Computed values

| formula | space group | case | functional | result |
|---|---|---|---|---|
| ordered Mg0.25Cd0.75Te | I-42m, No. 121 | (110) surface plane, outermost layer MgCdTe2, subsurface Cd2Te2, from the bulk band edges | r2SCAN+rVV10 | ionization potential (IP) 5.66 eV |
| GeSb (germanium antimonide) | R-3m, No. 166 | - | r2SCAN+rVV10 | electronic density of states N(E_F) with SO coupling 0.09 per eV per atom |
| ordered BaSe0.25S0.75 | Cmmm, No. 65 | interstitial S | HSE06 | trap level E_t − E_v (2+/1+) 0.33 eV; trap depth E_c − E_t (2+/1+) 2.66 eV; trap level E_t − E_v (1+/0) 0.68 eV; trap depth E_c − E_t (1+/0) 2.31 eV; trap level E_t − E_v (0/2-) 2.58 eV; trap depth E_c − E_t (0/2-) 0.41 eV |
| ordered MgTe0.5Se0.5 | P3m1, No. 156 | Se monovacancy | DD-RSH-CAM | trap level E_t − E_v (2+/0) 1.98 eV; trap depth E_c − E_t (2+/0) 1.40 eV; trap level E_t − E_v (0/1-) 3.20 eV; trap depth E_c − E_t (0/1-) 0.18 eV |